Computed values

| Formula | Case | Functional | Remark | ΔEr (each adsorbed species calculated separately) [eV] |
|---|---|---|---|---|
| C6* chain scission to CCCC* and C2* on Ru(0001) | chain-C6: a chain of bare carbon atoms | r2SCAN+rVV10//rev-vdW-DF2 | not checked against measurements | -0.05 |